Computed values

compound; space group; theory; result
triclinic FrCe2Br8; P-1, No. 2; HSE06; calculated least direct gap 0.31 eV
tetragonal Li2InGaSe4; I-4, No. 82; r2SCAN+rVV10; calculated least direct gap 2.39 eV
RbK2YCl6; R3; HSE06; "calculated least direct gap 6.84 eV; calculated band gap with spin-orbit coupling 6.76 eV"
monoclinic MnAlO(PO4); P2_1/c, No. 14; HSE06; calculated least direct gap 4.85 eV
rhombohedral MgSbF6; R-3, No. 148; HSE06; "calculated least direct gap 1.70 eV; calculated band gap with spin-orbit coupling 1.29 eV"
Sc2Ti4O9; Cc; r2SCAN+U; calculated least direct gap 1.29 eV
monoclinic CaV3O5; P2_1/m, No. 11; HSE06; calculated least direct gap 1.37 eV
rhombohedral K2Na2ZnAs2; R-3m, No. 166; HSE06; "calculated least direct gap 1.29 eV; calculated band gap with spin-orbit coupling 1.21 eV"